Rh₅Zn(101) surface (No. 123), 7.8 Å film by EV93 => calculated band-gap energy 0.00 eV
ordered Al₀.₇₅In₀.₂₅S (No. 6) by DFT-PBEsol => electron band mass 0.46 m0
Ag₄Au₅In₂ (No. 55), neutral Au antisite on the In site (Au_In), 44-atom cell, from the pure elements by DFT (LDA) (remark: doubtful: it includes the strain energy of another functional's geometry) => defect formation energy 0.60 eV
C₂N₃VZr₄ (No. 44) by DFT-PBEsol => mean density of states in a window of roughly ±0.4 eV centred on EF 0.395 states/eV per atom
Mg₂NiS₄ (No. 74) by v2-sregTM => calculated band-gap energy 0.00 eV
HgTe₆Zn₅ (No. 115), neutral Zn vacancy (V_Zn) (site 2 of 3), 24-atom cell by DFT-r2SCAN (remark: doubtful: the moment doesn't fit the electron count, so bands are partly filled on this k-mesh) => net μ_spin per cell 0.735 Bohr magnetons, largest on-site spin moment 0.151 Bohr magnetons
CaRu₄Y₅ (No. 123) by DFT-HSE06 => calculated band-gap energy 0.00 eV
Na₂Se₄SiZn(100) surface (No. 82), 10.0 Å film by DFT-PBEsol => surface energy per unit area 0.30 J m-2
MgZn3O4 (Cc), Ga substituting for Zn (site 3 of 3), 1 in 12 by DFT-r2SCAN => ΔE_sub 0.18 eV
cobalt distannide(100) surface (No. 140), 9.4 Å film by DFT (LDA) => work function φ 4.50 eV
AgCl₆KRu (No. 149) by DFT-r2SCAN => largest on-site spin moment 1.290 Bohr magnetons
Ta3Ru (Fm-3m), (110) surface, 9.0 Å film by DFT-r2SCAN => ⟨dNN⟩ 2.695 angstrom, film thickness measured between the outermost atomic centers 7.020 angstrom, shortest interatomic distance d_min 2.627 angstrom
Ga₂NTi₃(001) surface (No. 213), 8.5 Å film by DFT-HSE06 (remark: doubtful: it includes the strain energy of another functional's geometry) => surface energy per unit area 2.18 J m-2
BiIMnSe₂ (No. 12), Hf replacing Bi (Hf_Bi), 1 in 6 by TPSSh (remark: not the ground state) => calculated max. energy gap near EF 1.060 eV, net μ_spin per cell 29 Bohr magnetons, largest on-site spin moment 4.509 Bohr magnetons
Fe₈Sc₃Ti (No. 160), neutral Fe vacancy (V_Fe) (site 4 of 4), 36-atom cell by DFT-r2SCAN (remark: doubtful) => mean density of states in a window of roughly ±0.4 eV centred on EF 0.568 states/eV per atom, spin polarisation near the Fermi level -32.59 %, net μ_spin per cell 39.41 Bohr magnetons, largest on-site spin moment 2.648 Bohr magnetons
Ti5C3P2 (R-3m), neutral Ti vacancy (site 3 of 3), 40-atom cell by DFT-PBEsol => mean density of states in a window of roughly ±0.4 eV centred on EF 0.424 states/eV per atom
CaYRh2 (P4/mmm), (110) surface, 9.5 Å film by DFT-r2SCAN => work function φ 3.35 eV
Ni₂Se₄Zn (No. 141), Ga replacing Zn (Ga_Zn), 1 in 4 by DFT (LDA) (remark: doubtful: it includes the strain energy of another functional's geometry) => ΔE_sub -0.06 eV
lead(IV) oxide (No. 62), Y replacing Pb (Y_Pb), 1 in 8 by DFT-PBEsol => ΔE_sub -5.31 eV
fergusonite lutetium niobate (No. 15), Fe replacing Nb (Fe_Nb), 1 in 4 by DFT-HSE06 => calculated max. energy gap near EF 2.447 eV, calculated E_gap (HOMO-LUMO) 2.447 eV, net μ_spin per cell 3 Bohr magnetons, largest on-site spin moment 2.704 Bohr magnetons
Co₄Mn(110) surface (No. 87), 11.6 Å film by HSE12 => work function φ 4.21 eV
EuCl2 (Pnma) by HSE03 => calculated band-gap energy 2.99 eV
MgAg2Cu (I4/mmm), (100) surface, 6.0 Å film by EAM (force field) => surface energy per unit area 0.90 J m-2
OTi₄ (No. 47), neutral Ti vacancy (V_Ti) (site 2 of 6), 30-atom cell, Ti-rich by DFT-r2SCAN => defect formation energy 3.83 eV